First-principles data

TaW3SSe7 (space group Cm), neutral W vacancy (next to 2 S and 4 Se), 24-atom cell, from the pure elements by optB88-vdW (remark: doubtful: it includes the strain energy of another functional's geometry) -> formation energy E_f 4.44 eV